At the HSE level, InAl4Sb5 (I-4) (remark: without LO-TO splitting) shows a highest phonon wavenumber at q = 0 (without LO–TO splitting) of 315 cm^-1.
At the GW (G₀W₀@r2SCAN) level, BaSr₅Si₂O₁₀ (Fmm2) shows a calculated minimum direct band gap of 5.658 eV.
According to PET-OMAD-S (machine-learned potential), ZnGa2SiAs4 (I-42m) (-2% biaxial strain in the (100) plane) has a lowest Γ-point phonon frequency excluding acoustic modes (imaginary reported as negative) of 69.59 cm^-1.
In the lab, unstrained AlSb (F-43m) shows a band gap of 1.6 eV (300 K). At the revPBE0 level, AlSb (F-43m) (-1% uniaxial strain along [111]) shows a calculated E_g of 2.38 eV.